HSE predicts that the Ti2IrGe2 (001) surface [C2/m] (film thickness 8.4 Å) has a theoretical band gap E_g of 0.00 eV.

LDA predicts that In2Ga2P3As [P3m1] (remark: doubtful: the gap is so narrow that the bands may be crossed or inverted) has a theoretical band gap E_g of 0.06 eV.